Computed values

Task: estimate the r2SCAN+rVV10 result for the ligand transfer O* + MoF6 → O-MoF5* + F*, which hands F to a top Al atom (originally bonded to 3 O) on clean amorphous Al$_2$O$_3$ surface (1.11 nm² surface cell) (remark: not checked against measurements; a halogen has also taken the site of a surface O; one patch of a glass that a learned potential made).
Answer: reaction energy ΔE = E(product) − E(separated reactants), most favorable site found -2.72 eV

Task: estimate the rev-vdW-DF2 result for N loss from adsorbed N$_2$O to give NO* and N* on Mo(110) after preadsorption of 2.3 C5H5 per nm² (surface cell area 1.75 nm²) (remark: not checked against measurements; an adsorbed state may be short-lived; it may split as it lands).
Answer: energy change of the surface reaction, each species adsorbed on its own -1.96 eV

Task: estimate the optB88-vdW//rev-vdW-DF2 result for the reaction SiH4* + F* → SiH3* + HF* on Si-terminated HfSi(210) (axes b < c < a) (remark: not checked against measurements).
Answer: energy change of the surface reaction, each species adsorbed on its own 1.48 eV

Q: What does rev-vdW-DF2 give for HCOOH* → HCOO* + H* on Ru(10$\bar{1}$5) with 2.4 Me-amd per nm² (1.69 nm² cell, Me-amd: N,N'-dimethylacetamidinate) (remark: not checked against measurements)?
A: The energy change of the surface reaction, each species adsorbed on its own is -1.19 eV.

Q: What does RPBE//rev-vdW-DF2 give for SiH$_2$I$_2$* ⟶ SiH$_2$I* + I* on a 5.1 nm⁻² F-precovered, Si-terminated IrSi(011) surface (b < a < c) (surface cell area 1.57 nm²) (remark: not checked against measurements; it may split as it lands; a bond is so stretched that an adsorbate may be little more than its pieces; an adsorbed state may be short-lived)?
A: The energy change of the surface reaction, each species adsorbed on its own is -1.57 eV.

Q: What does optB88-vdW//rev-vdW-DF2 give for CH$_2$CNCH(a) → CH$_2$CN(a) + CH(a), CoSi$_2$(110), Co/Si termination (remark: not checked against measurements)?
A: The energy change of the surface reaction, each species adsorbed on its own is -0.16 eV.

Q: What does rev-vdW-DF2//r2SCAN+rVV10 give for the etch step HCl(g) → Cl (on 3 Ni) + H (on 3 Ni) (HCl breaking its H-Cl bond) on clean Ni(111) slab (0.83 nm² surface cell) (remark: not checked against measurements)?
A: The ΔE$_{rxn}$ (separated reactants → product) is -1.76 eV.

Q: What does PBE0-D3(BJ) on r2SCAN+rVV10 geometries give for the reaction Zr-O + H2S → Zr-SH + H-O of one molecule with one Zr-O bond in amorphous phase of ZrO$_2$ (at a typical 2.04 Å bond making Zr–O–Zr angles of 106° and 142°, target Zr bonded to 6 O, leaving O to 3 Zr) (remark: the same calculation in r2SCAN+rVV10 missed its lab check on reaction energies; a learned potential made the glass; other bonds change too; the search is unsure in glasses with a metal; the attacked bond doesn't fully break)?
A: The E(product) − E(empty glass) − E(free molecule) is 1.28 eV.

Q: What does RPBE//rev-vdW-DF2 give for the reaction SiHOCH3* → SiOCH3* + H* on Si-terminated ZrSi2(021) (axes c < a < b) (remark: not checked against measurements)?
A: The energy change of the surface reaction, each species adsorbed on its own is -0.90 eV.

Q: What does RPBE//r2SCAN+rVV10 give for the reaction Mo(CO)6 → Mo(CO)5* + CO* (dissociative adsorption) on clean (111) surface of Ir (1.02 nm² surface cell) (remark: not checked against measurements; other bonds change too)?
A: The reaction energy ΔE, separated reactants → product is -1.49 eV.

Q: What does rev-vdW-DF2 on r2SCAN+rVV10 geometries give for the reaction La-O + HBr → La-Br + H-O of one molecule with one La-O bond in amorphous LaAlO3 (at one 2.43 Å bond picked as typical, with the attacked La bonded to 8 O, and the leaving O to 4 La at angles of 103°, 105° and 110° to the bond) (remark: the same calculation in r2SCAN+rVV10 missed its lab check on reaction energies; a learned potential made the glass; other bonds change too; the search is unsure in glasses with a metal; the molecule falls apart with no barrier; the attacked bond doesn't fully break; includes a lasting rearrangement of the glass)?
A: The E(product) − E(empty glass) − E(free molecule) is 0.49 eV.

Q: What does r2SCAN+rVV10//rev-vdW-DF2 give for the reaction Mo(CH3C(CH2)(CH3)N)((CH3)3CN)* → Mo((CH3)3CN)* + CH3C(CH2)(CH3)N* on Mo/Si-terminated tetragonal MoSi2(110) (remark: this method puts whole depositions too far uphill)?
A: The energy change of the surface reaction, each species adsorbed on its own is 0.58 eV.

Task: estimate the optB88-vdW//rev-vdW-DF2 result for the reaction SiH3Cl* → SiH2Cl* + H* on Si-terminated C54-TiSi2(111) precovered with 4.4 CH3CH(CH3)O per nm² (1.36 nm² cell) (remark: not checked against measurements; the surface itself rearranges; the layer rearranges into a lower form than its reference; an adsorbed state may be short-lived; the layer rearranges into a higher form than its reference, and a lower one may exist; the layer has a lower arrangement that the search missed; the search may have missed a lower arrangement of the layer).
Answer: energy change of the surface reaction, each species adsorbed on its own 0.43 eV

Task: estimate the HSE06-D3(BJ)//r2SCAN+rVV10 result for the etch step (*Sb)2(*SbBr)GaBr → the surface without it + GaBr(g) (GaBr leaving; once the site has reacted with 1 Br2) on GaSb (110) surface, no adsorbates (1.58 nm² surface cell) (remark: not checked against measurements).
Answer: E$_{rxn}$ to the isolated products 2.31 eV and desorption energy of the gaseous reaction product 1.20 eV

Task: estimate the RPBE//r2SCAN+rVV10 result for the reaction O-H* + HfCp(NMe2)3 → O-Hf(C5H5)(NMe2)2* + HNMe2 (first ligand exchange) on hydroxylated hexagonal La2O3(0001), with 10.0 OH per nm² (1.20 nm² supercell) (remark: not checked against measurements).
Answer: reaction energy after byproduct desorption, relative to the separated reactants -0.22 eV, reaction energy at the best site found, after byproduct desorption and relative to the separated reactants 0.13 eV, reaction energy ΔE$_r$ before product desorption, referenced to the separated reactants 0.72 eV and ΔE for desorption of the volatile product -0.94 eV

Task: estimate the ωB97M-V//r2SCAN+rVV10 result for the ligand transfer F* + Sn(acac)2 → acac* + SnF(acac), which hands acac to a top Sn atom (originally bonded to 6 F) on SnF$_4$(001) slab (1.65 nm² surface cell) (remark: not checked against measurements).
Answer: reaction energy ΔE = E(separated products) − E(separated reactants) -0.83 eV, ΔE from separated reactants to adsorbed products, prior to desorption -1.79 eV and desorption energy of the gaseous reaction product 0.96 eV

Task: estimate the RPBE//rev-vdW-DF2 result for the surface reaction SiF* + H* → HF* + Si* on the Rh(100) surface (remark: not checked against measurements).
Answer: energy change of the surface reaction, each species adsorbed on its own 1.78 eV

Task: estimate the PBE0-D3(BJ) on r2SCAN+rVV10 geometries result for the reaction Si-F + H2S → Si-SH + HF of one molecule with one Si-F bond in fluorosilicate glass (SiOF) with 7% F (modelled as Si36F8O68) (at one 1.58 Å bond picked for a low transition state, with the attacked Si bonded to 1 F and 3 O, and the leaving F to 1 Si) (remark: the same calculation in r2SCAN+rVV10 missed its lab check on reaction energies; the glass is a bond-switching model).
Answer: energy of reaction (referenced to the free gas and pristine glass, with the byproduct desorbed to the gas phase, negative when favorable) 0.67 eV

Q: What does r2SCAN+rVV10//rev-vdW-DF2 give for Si$_2$H$_6$(ads) → SiH$_3$SiH$_2$(ads) + H(ads) on NbSi$_2$(10$\bar{1}$2) (Si termination, I precoverage 5.2 nm⁻²) (surface cell area 1.53 nm²) (remark: not checked against measurements; the surface itself rearranges; an adsorbed state may be short-lived; the layer rearranges into a higher form than its reference, and a lower one may exist)?
A: The energy change of the surface reaction, each species adsorbed on its own is -0.69 eV.

Task: estimate the rev-vdW-DF2//r2SCAN+rVV10 result for the etch step F(g) → F (on its neighbour Ge), with none of the surface's bonds parted (the first reaction of F• near the Ge-Ge back bond of (*Ge)(*Si)GeF2; once the site has reacted with 1 F2) on Si$_{0.5}$Ge$_{0.5}$(100) (2×1) reconstruction with one F on each atom of the dimers (near the site: one Ge atom starts bonded to Si at 2.37, Ge at 2.43, Ge at 2.44, Ge at 2.45 Å, 1.22 nm² cell) (remark: not checked against measurements; its electronic state is in doubt; one random arrangement of the alloy).
Answer: ΔE$_{rxn}$ (separated reactants → product) -3.12 eV

Task: estimate the r2SCAN+rVV10 result for the reaction Cl* + H* → HCl (ligand's removal by adsorbed hydrogen; following HCl → Cl* + H*) on clean (111) surface of Al (1.10 nm² surface cell) (remark: not checked against measurements).
Answer: reaction energy ΔE$_r$ to the isolated products 1.16 eV, pre-desorption reaction energy (to adsorbed products) 0.99 eV and energy cost of desorbing the gaseous product from the surface 0.17 eV

Task: estimate the HSE06-D3(BJ)//r2SCAN+rVV10 result for the reaction AlCl3(g) → AlCl2* + Cl* (dissociative adsorption) at the two atoms of one dimer (bare Si and bare Si) on 3C-SiC(001)-2×1 with the rest of the surface covered by H (1.52 nm² surface cell) (remark: not checked against measurements).
Answer: reaction energy ΔE, separated reactants → product -3.34 eV

Q: What does RPBE//rev-vdW-DF2 give for the reaction SiH3CH3* → CH3* + SiH3* on Ru/Si-terminated CsCl-type RuSi(110) precovered with 2.1 tmm per nm² (0.97 nm² cell, tmm: trimethylenemethane) (remark: not checked against measurements; it may split as it lands)?
A: The energy change of the surface reaction, each species adsorbed on its own is 0.46 eV.

Task: estimate the r2SCAN+rVV10 result for the reaction Ge-Ge + NH3 → Ge-NH2 + H-Ge of one molecule with one Ge-Ge bond in amorphous GeSe (at one 2.5 Å bond picked for a low transition state and for a low product, with the attacked Ge bonded to 3 Se and 1 Ge, and the leaving Ge to 4 Ge at angles of 82°, 107° and 112° to the bond) (remark: this method missed its lab check on reaction energies; a learned potential made the glass).
Answer: E(product) − E(empty glass) − E(free molecule) 0.38 eV